First-principles data

1. trigonal Ge$_2$SiC (P3m1), Sb incorporated on the Ge sublattice (3-fold site), 1 out of 18: PBE density of states within about 0.4 eV of the Fermi level 0.175 states/eV per atom